Computed values

crystal  space group  case  method  result
HfTiV2N4  Pmm2  ε_[001] = +0.8%, uniaxial  PET-OMat-S (machine-learned potential)  energy relative to the unstrained structure 0.779 meV/atom; uniaxial stress (+ tensile, − compressive) 2.994 GPa
Ge4STe3  R3m  -  TPSSh  calculated direct band gap 0.667 eV